According to PBEsol, Al5P3As2 [C2] has an E_f of -0.52 eV atom⁻¹.